Computed values

* SnSi11 (space group P3m1): r2SCAN density 2.790 g cm⁻³, average nearest-neighbor distance 2.380 Å, lattice parameter a 3.893 Å, unit cell dimension c 19.39 Å, mean bond length between the Sn site and its 4 nearest neighbours 2.518 Å
* monoclinic CoSiZn (space group P21/m, No. 11): PBEsol density 6.340 g cm⁻³, average nearest-neighbor distance 2.302 Å, lattice parameter a 4.516 Å, b lattice parameter 3.816 Å, unit cell dimension c 4.905 Å, conventional unit cell angle β 109.2 degrees
* monoclinic Al6Pt5Ru (space group C2/m, No. 12): r2SCAN density 12.06 g cm⁻³, average nearest-neighbor distance 2.561 Å, lattice parameter a 8.835 Å, b lattice parameter 5.880 Å, unit cell dimension c 7.260 Å, conventional unit cell angle β 115.3 degrees
* monoclinic HfMo2S8W (space group C2, No. 5): r2SCAN+rVV10 density 5.893 g cm⁻³, average nearest-neighbor distance 2.420 Å, lattice parameter a 6.574 Å, b lattice parameter 11.32 Å, unit cell dimension c 6.358 Å, conventional unit cell angle β 105.1 degrees
* orthorhombic N2NbV (space group Pmm2, No. 25), m/n superlattice, m = 3, n = 3: PBEsol density 7.473 g cm⁻³, average nearest-neighbor distance 2.115 Å, lattice parameter a 2.748 Å, b lattice parameter 2.836 Å, unit cell dimension c 14.70 Å, average bond length from Nb to its 6 closest atoms 2.172 Å
* tetragonal ordered Na0.5Li0.5InSe2 (space group I-4, No. 82): r2SCAN density 4.176 g cm⁻³, average nearest-neighbor distance 2.625 Å, lattice parameter a 6.316 Å, unit cell dimension c 11.47 Å, mean bond length between the In site and its 4 nearest neighbours 2.599 Å
* BaZn2Si2 (space group P-3m1): PBEsol density 4.743 g cm⁻³, average nearest-neighbor distance 2.629 Å, lattice parameter a 4.192 Å, unit cell dimension c 7.461 Å, mean bond length between the Zn site and its 4 nearest neighbours 2.465 Å
* monoclinic AgInO8Te2 (space group C2/m, No. 12): HSE06 density 4.812 g cm⁻³, average nearest-neighbor distance 1.867 Å, lattice parameter a 9.083 Å, b lattice parameter 5.903 Å, unit cell dimension c 7.824 Å, conventional unit cell angle β 94.53 degrees
* trigonal ordered ReS0.75Se1.25 (space group P3m1, No. 156): r2SCAN+D3(BJ) (remark: doubtful: a missing or small moment may come from starting with too little spin, or none) density 8.807 g cm⁻³, lattice parameter a 3.306 Å
* tetragonal BiLi2O4Tl (space group I-42m, No. 121): r2SCAN density 7.763 g cm⁻³, average nearest-neighbor distance 2.060 Å, lattice parameter a 5.340 Å, mean bond length between the Bi site and its 4 nearest neighbours 2.263 Å
* orthorhombic GePd5RuSi2 (space group Amm2, No. 38): PBEsol density 9.898 g cm⁻³, average nearest-neighbor distance 2.423 Å, lattice parameter a 3.648 Å, b lattice parameter 11.10 Å, unit cell dimension c 6.317 Å, mean bond length between the Ru site and its 4 nearest neighbours 2.378 Å
* orthorhombic Al3Cu6Mo2Ta (space group Cmmm, No. 65): r2SCAN density 8.696 g cm⁻³, average nearest-neighbor distance 2.551 Å, lattice parameter a 3.947 Å, b lattice parameter 11.83 Å, unit cell dimension c 6.829 Å, average bond length from Ta to its 12 closest atoms 2.751 Å